First-principles data

[HISS] interstitial H near the interface of amorphous SiO2 on amorphous InGaZnO4, 1.0 Å into the amorphous InGaZnO4 from interface 1, bonded to 1 O at charge +1, bonded to 2 Ga at charge -1 (remark: one site in one model; a metastable level in HSE06; the same calculation in HSE06 missed its lab check): (0/-1) charge transition level above the a-InGaZnO4 VBM = 2.28 eV